Computed values

KLaTi₂O₆ [Amm2], +2% biaxial strain parallel to (001) / PET-MAD-S 1.6 (machine-learned potential) / atomic volume 12 Å3/atom
MnNi2Cl6, sheet / PBEsol+U / magnetization M 1.0 μB per atom
LaYAl₂O₆ [R32] / GGA-PBEsol (remark: doubtful: it includes the strain energy of another functional's geometry) / enthalpy of formation -3.4 eV/atom
LaLuGa2S6 [P4/mmm] / GGA-PBEsol / mass per unit volume 5.288 g/cm3 / average distance from each atom to its closest neighbor 2.511 Å / a 4.670 Å / unit-cell edge length c 9.298 Å / ⟨d⟩ from the Lu site to its 12 NNs 3.196 Å
Ti₃MoAl₈ [Imm2] / r2SCAN meta-GGA / DOS within ~0.4 eV of EF 0.512 states/eV per atom
NaBaHfBiO₆ [F-43m] / TPSS (remark: doubtful: it includes the strain energy of another functional's geometry) / enthalpy of formation -2.3 eV/atom
GaBP₂ [P-4m2], lattice fixed to that of AlBP₂ / GGA-PBEsol / softest optical mode frequency at q = 0 (negative if unstable) 165.1 cm^-1
Cd2HgZnS4 [P3m1], -0.8% biaxial strain in the (0001) plane / PET-OMAD-S (machine-learned potential) / energy relative to the unstrained structure 0.853 meV/atom / ⟨σ∥⟩ (tension positive) -0.756 GPa